Calculated properties

β-WB (20 GPa) was studied in MS2, where its mean density of states in a window of roughly ±0.2 eV centred on EF equals 0.370 states/eV per atom and its Fermi-surface average of vF equals 7.129 10⁵ m/s.